{"compound": "ZrTiMo2N4", "space_group": "Pmm2", "system": "2 + 2 superlattice", "method": "DFT (LDA)", "density of states within about 0.4 eV of the Fermi energy [states/eV per atom]": 0.524}
{"compound": "CoPtAl2", "space_group": "P2_1, monoclinic", "method": "LAK", "density of states within about 0.4 eV of the Fermi energy [states/eV per atom]": 0.275, "spin polarization around the Fermi energy [%]": -28.76, "maximum site-projected spin moment [μB]": 1.309}
{"compound": "ordered Sr0.5Ca0.5", "space_group": "Pmmn, orthorhombic", "system": "2 + 2 superlattice", "method": "DFT-PBE", "density of states within about 0.4 eV of the Fermi energy [states/eV per atom]": 1.200}
{"compound": "HfTiTa2N4", "space_group": "Pmm2, orthorhombic", "system": "2 + 2 superlattice", "method": "DFT-PBEsol", "density of states within about 0.4 eV of the Fermi energy [states/eV per atom]": 0.388}